Q: What does HSE06//r²SCAN+rVV10 give for the reaction H(g) → H(surface) on H-adsorbed Si(111) (θ = 3.9 H/nm², clean starting surface: 2×2 with adatoms and rest atoms) (1.53 nm² cell) (remark: r2SCAN+rVV10 missed its lab check on metals)?
A: The mean reaction energy (from zero up to this coverage) is -3.23 eV.